DFT results

| crystal | space group | theory | calculated widest DOS gap near the Fermi level EF [eV] | calculated gap between the highest occupied and lowest unoccupied levels [eV] | experiment |
|---|---|---|---|---|---|
| chalcopyrite AlCuS2 | No. 122 | RS-DDH | 3.164 | 3.164 | band gap 3.58 eV (single crystal, A exciton series limit, low temperature, exciton reflectivity) |